{"formula": "wurtzite AlN with 8.33% Mg on the cation sublattice and 8.33% O on the anion sublattice", "case": "stress-free, one quasi-random Al44Mg4N44O4 cell", "xc": "DFT-HSE06", "remark": "this method missed its lab check", "calculated band gap Eg (counting any defect levels) [eV]": 5.11}
{"formula": "strontium-doped HfO2 in the polar Pca2_1 phase, Sr on 3.12% of cation sites with compensating V_O on 1.56% of O sites", "case": "(111) film at +2% biaxial strain, one quasi-random Hf31SrO63 cell", "xc": "HSE06 on r2SCAN+rVV10 geometries", "remark": "not checked against measurements", "calculated band gap Eg (counting any defect levels) [eV]": 5.30}
{"formula": "polar orthorhombic (Pca21) ZrO2 with La on 3.12% of the cation sites, Gd on 3.12% of the cation sites and compensating vacancies on 1.56% of the O sites", "case": "stress-free, one quasi-random Zr30LaGdO63 cell", "xc": "r2SCAN+rVV10", "remark": "not checked against measurements; 4f levels left out", "calculated band gap Eg (counting any defect levels) [eV]": 3.80}
{"formula": "few-layer WSe2 (7 layers, AbA BcB CaC AbA BcB CaC AbA stacking order)", "case": "sites lettered from the bottom, anions in capitals", "xc": "optB86b-vdW", "remark": "not checked against measurements", "calculated band gap Eg [eV]": 0.94}
{"formula": "wurtzite AlN with Lu on 50% of the cation sites", "case": "stress-free, one quasi-random Al24Lu24N48 cell, uniform polarization reversal through the layered hexagonal structure", "xc": "HSE06 on r2SCAN+rVV10 geometries", "calculated band gap Eg (at the transition state) [eV]": 2.17}
{"formula": "zb-GaN:Ca,Zr with Ca on 25% and Zr on 25% of cation sites", "case": "stress-free, one quasi-random Ga24Ca12Zr12N48 cell", "xc": "DFT-r2SCAN", "remark": "the same calculation in HSE06 missed its lab check", "calculated band gap Eg (counting any defect levels) [eV]": 1.56}
{"formula": "wurtzite-type Al0.75Sc0.25N with indium substituted on 8.33% of the cation sites", "case": "stress-free, one quasi-random Al32Sc12In4N48 cell, lowest unconstrained path found for polarization reversal in 48 formula units", "xc": "HSE06 on r2SCAN+rVV10 geometries", "calculated band gap Eg (at the transition state) [eV]": 3.95}
{"formula": "layered hexagonal (held flat) AlN with In on 8.33% of the cation sites", "case": "clamped to the wurtzite phase's (0001) plane at +2% biaxial strain, one quasi-random Al44In4N48 cell", "xc": "DFT (LDA)", "remark": "the same calculation in HSE06 missed its lab check", "calculated band gap Eg (counting any defect levels) [eV]": 3.03}
{"formula": "oxygen-deficient Y-doped rutile TiO2 (2 Ti-site Y and 1 O vacancy in 12 f.u.)", "case": "lowest arrangement found, stress-free, space group P1", "xc": "DFT (LDA)", "remark": "not checked against measurements; the rutile cell can't hold a distortion that may lower it", "calculated band gap Eg [eV]": 2.02}
{"formula": "Si-doped antipolar orthorhombic Pbca HfO2 with 6.25% of the cation sites occupied by Si", "case": "clamped to the polar phase's (001) plane at +1% biaxial strain, in its own lowest orientation, one quasi-random Hf30Si2O64 cell", "xc": "r2SCAN+rVV10", "remark": "not checked against measurements", "calculated band gap Eg (counting any defect levels) [eV]": 4.39}
{"formula": "polar orthorhombic (Pca21) HfO2 with C on 3.12% of the cation sites", "case": "stress-free, one quasi-random Hf31CO64 cell, uniform polarization reversal with the polar and spacer layers swapping roles", "xc": "HSE06 on r2SCAN+rVV10 geometries", "calculated band gap Eg (at the transition state) [eV]": 5.85}
{"formula": "charge-compensated In-doped HfO2, space group Pbcn (No. 60), 6.25% cation-site doping, 1.56% of O sites vacant", "case": "stress-free, one quasi-random Hf30In2O63 cell", "xc": "HSE06 on r2SCAN+rVV10 geometries", "remark": "not checked against measurements", "calculated band gap Eg (counting any defect levels) [eV]": 4.80}
{"formula": "polar orthorhombic (Pca21) ZrO2", "case": "(001) film at +1% biaxial strain, lowest unconstrained path found for polarization reversal in 32 formula units", "xc": "HSE06 on r2SCAN+rVV10 geometries", "calculated band gap Eg (at the transition state) [eV]": 5.54}
{"formula": "a parallel bilayer of MoSe2 in AbA BcB stacking", "case": "at +1% biaxial strain, sites lettered from the bottom, anions in capitals", "xc": "HSE06 on r2SCAN+rVV10 geometries", "remark": "not checked against measurements", "calculated band gap Eg [eV]": 1.52}
{"formula": "wurtzite AlN with Sc on 25% of the cation sites, with the dopants filling adjacent basal planes in turn", "case": "stress-free, Al36Sc12N48 cell", "xc": "DFT-r2SCAN", "remark": "the same calculation in HSE06 missed its lab check", "calculated band gap Eg (counting any defect levels) [eV]": 3.44}
{"formula": "Ce-doped polar orthorhombic ZrO2 (Pca2₁) with Ce on 9.38% of cation sites", "case": "stress-free, one quasi-random Zr29Ce3O64 cell, lowest unconstrained path found for polarization reversal in 32 formula units", "xc": "HSE06 on r2SCAN+rVV10 geometries", "calculated band gap Eg (at the transition state) [eV]": 3.97}
{"formula": "polar orthorhombic (Pca21) Hf0.5Zr0.5O2 with Ga on 12.5% of the cation sites and compensating vacancies on 3.12% of the O sites", "case": "stress-free, one quasi-random Hf14Zr14Ga4O62 cell", "xc": "DFT-HSE06", "remark": "not checked against measurements; the polar phase is strongly distorted", "calculated band gap Eg (counting any defect levels) [eV]": 5.46}
{"formula": "HfO2 in the monoclinic P21/c phase with cation-site fractions of 6.25% La and 6.25% Gd and a compensating O-site vacancy fraction of 3.12%", "case": "stress-free, one quasi-random Hf28La2Gd2O62 cell", "xc": "DFT-PBEsol", "remark": "not checked against measurements; 4f levels left out", "calculated band gap Eg (counting any defect levels) [eV]": 3.44}
{"formula": "polar orthorhombic (Pca21) Hf0.5Zr0.5O2 with Al on 12.5% of the cation sites and F on 6.25% of the anion sites", "case": "stress-free, one quasi-random Hf14Zr14Al4O60F4 cell, uniform polarization reversal through the tetragonal structure", "xc": "HSE06 on r2SCAN+rVV10 geometries", "remark": "a more distorted form of the stress-free polar phase is lower; the tetragonal structure is distorted", "calculated band gap Eg (at the transition state) [eV]": 5.81}
{"formula": "Al,Ga-codoped polar orthorhombic (Pca2_1) Hf0.5Zr0.5O2 with Al on 3.12% and Ga on 3.12% of the cation sites and compensating vacancies on 1.56% of the O sites", "case": "stress-free, one quasi-random Hf15Zr15AlGaO63 cell", "xc": "DFT (LDA)", "remark": "not checked against measurements", "calculated band gap Eg (counting any defect levels) [eV]": 3.59}
{"formula": "monoclinic ZrO2 (P21/c) alloyed with Ti at 6.25% of the metal sites", "case": "clamped to the polar phase's (001) plane at -2% biaxial strain, in its own lowest orientation, one quasi-random Zr30Ti2O64 cell", "xc": "DFT-PBEsol", "remark": "not checked against measurements", "calculated band gap Eg (counting any defect levels) [eV]": 3.12}
{"formula": "polar orthorhombic (Pca21) ZrO2 with Gd on 6.25% of the cation sites, Sc on 6.25% of the cation sites and compensating vacancies on 3.12% of the O sites", "case": "stress-free, one quasi-random Zr28Gd2Sc2O62 cell", "xc": "DFT-HSE06", "remark": "not checked against measurements; a more distorted form of the stress-free polar phase is lower; 4f levels left out", "calculated band gap Eg (counting any defect levels) [eV]": 5.11}
{"formula": "rock salt Al0.75Sc0.25N with Mg on 4.17% of the cation sites and O on 4.17% of the anion sites", "case": "stress-free, one quasi-random Al34Sc12Mg2N46O2 cell", "xc": "HSE06 on r2SCAN+rVV10 geometries", "remark": "this method missed its lab check", "calculated band gap Eg (counting any defect levels) [eV]": 3.09}
{"formula": "rutile-structured TiO2", "case": "(100) film clamped to the lattice of SnO2, space group Pnn2", "xc": "G0W0@PBEsol on r2SCAN+rVV10 geometries", "remark": "not checked against measurements", "calculated band gap Eg [eV]": 3.94}
{"formula": "antipolar orthorhombic (Pbca) ZrO2 with Ba on 3.12% of the cation sites and compensating vacancies on 1.56% of the O sites", "case": "clamped to the polar phase's (111) plane at -3% biaxial strain, in its own lowest orientation, one quasi-random Zr31BaO63 cell", "xc": "r2SCAN+rVV10", "remark": "not checked against measurements", "calculated band gap Eg (counting any defect levels) [eV]": 4.22}
{"formula": "Sn-substituted rutile TiO2 (5 Sn_Ti per 8-f.u. cell)", "case": "one quasi-random cell, stress-free, space group Imm2", "xc": "HSE06 on r2SCAN+rVV10 geometries", "remark": "not checked against measurements", "calculated band gap Eg [eV]": 3.70}
{"formula": "wurtzite-type GaN with lanthanum substituted on 16.7% of the cation sites", "case": "(0001) film at -3% biaxial strain, one quasi-random Ga40La8N48 cell", "xc": "HSE06 on r2SCAN+rVV10 geometries", "remark": "this method missed its lab check", "calculated band gap Eg (counting any defect levels) [eV]": 2.52}
{"formula": "N-substituted o-HfO2 (Pca2₁, polar) with N on 3.12% of anion sites and compensating vacancies on 1.56% of O sites", "case": "(111) film at 0% biaxial strain, Hf32O61N2 cell", "xc": "HSE06 on r2SCAN+rVV10 geometries", "remark": "not checked against measurements", "calculated band gap Eg (counting any defect levels) [eV]": 4.79}
{"formula": "wurtzite-type AlN with ytterbium substituted on 4.17% of the cation sites", "case": "stress-free, one quasi-random Al46Yb2N48 cell", "xc": "DFT-HSE06", "remark": "this method missed its lab check; 4f levels left out", "calculated band gap Eg (counting any defect levels) [eV]": 5.44}
{"formula": "monoclinic (P21/c) Hf0.5Zr0.5O2 with Ge on 6.25% of the cation sites", "case": "clamped to the polar phase's (111) plane at +2% biaxial strain, in its own lowest orientation, one quasi-random Hf15Zr15Ge2O64 cell", "xc": "DFT-PBEsol", "remark": "not checked against measurements", "calculated band gap Eg (counting any defect levels) [eV]": 3.50}
{"formula": "rutile TiO2 with 1 Ti replaced by Al and 1 interstitial hydrogen in a supercell of 8 formula units", "case": "lowest arrangement found, stress-free, space group P1", "xc": "DD-PBE0 on r2SCAN+rVV10 geometries", "remark": "not checked against measurements", "calculated band gap Eg [eV]": 3.49}
{"formula": "monoclinic (P21/c) Hf0.5Zr0.5O2 with Ge on 25% of the cation sites", "case": "stress-free, one quasi-random Hf12Zr12Ge8O64 cell", "xc": "DFT-HSE06", "remark": "not checked against measurements; the monoclinic phase is strongly distorted", "calculated band gap Eg (counting any defect levels) [eV]": 5.08}